DFT results

| crystal | space group | system | functional | remark | result |
|---|---|---|---|---|---|
| AuGaO2 | #194 | - | r²SCAN | - | volumetric mass density 10.31 g/cm³; E_compound − E_competing phases 3 meV per atom; energy of cohesion 4.32 eV atom⁻¹ |
| calcite-type CrBO3 | - | temperature: 300 | Boltzmann equation in PET-OMat, on a structure that the potential relaxed and DFT didn't | without scattering by spins | mean phonon thermal conductivity κph at 300 K from the Peierls-Boltzmann equation with a learned interatomic potential 49.15 W/m-K; MLIP-BTE lattice thermal conductivity κL in the best-conducting direction at 300 K 49.40 W/m-K; lattice thermal conductivity along the least conductive direction at 300 K (BTE, machine-learned potential) 48.67 W/m-K; max/min LTC anisotropy at 300 K (MLIP-BTE) 1.01; mean lattice contribution to the thermal conductivity at 300 K with all elements monoisotopic (Boltzmann equation, machine-learnt potential) 50.22 W/m-K; lattice contribution to the a-axis thermal conductivity at 300 K (MLFF + BTE) 49.40 W/m-K |